Simulation summary

| compound | symmetry | method | remark | total energy with respect to the I4̄2m-ordered phase [meV/atom] |
|---|---|---|---|---|
| MgLi₂SiS₄ | Aem2 | LDA | - | 150.7 |
| ordered Ir₃Sn₀.₅Ge₀.₅ | P4/nbm | MS1 | doubtful: it includes the strain energy of another functional's geometry | -8.490 |
| copper mercury tin telluride (Cu₂HgSnTe₄) | C2 | LDA | doubtful: it includes the strain energy of another functional's geometry | 2.260 |
| Cu2ZnSnS4 | Aem2 | PET-OMat-S (machine-learned potential) | - | 68.81 |
| Cu₃AsS₄ | Pmm2 | HSE06 | doubtful: it includes the strain energy of another functional's geometry | 133.6 |
| yttrium lutetium copper carbide (YLu₃Cu₄C₄) | Pmm2 | PBEsol | - | -0.623 |
| Mg2AuInS4 | Amm2 | PBEsol | - | 47.47 |
| silver cadmium gallium oxide (AgCd₂GaO₄) | C2 | MACE-MPA-0 (machine-learned potential) | - | 23.30 |